Compound, Case, Functional, Remark, Result
"dissociation of adsorbed Mo((CH₃)₃CN)2(N(CH₃)₂)2 into Mo((CH₃)₃CN)2(N(CH₃)₂) and N(CH₃)₂, both adsorbed, on molybdenum (321) precovered by 7.8 O atoms per square nanometre", lateral cell area: 1.67 nm², rev-vdW-DF2, "this method missed its lab check on clean surfaces' barriers; the layer rearranges into a higher form than its reference, and a lower one may exist", "Ea,app (from the gas-phase reactant) -2.07 eV; transition-state destabilization relative to the clean surface, both energies referenced to the gas (positive = less stable) 2.36 eV"
gaseous BMe2(SiCl3), name: dimethyl(trichlorosilyl)borane, binary-encounter-Bethe (BEB) theory on G0W0 levels//ωB97X-D3(BJ), this method missed its lab check, peak electron-impact total ionization cross section (TICS) 21.4 Å²